Simulation summary

Q: What does DFT (r2SCAN) give for Y3Ru2Zn4 (C2/m, #12)?
A: The mean distance between the Y site and its first-shell neighbors is 3.075 Å.

Q: What does DFT (r2SCAN) give for Y3Ni4Zn2 (C2/m)?
A: The mean distance between the Y site and its first-shell neighbors is 2.996 Å.

Q: What does DFT (r2SCAN) give for CsY5S8 (C2/m)?
A: The mean distance between the Y site and its first-shell neighbors is 2.735 Å.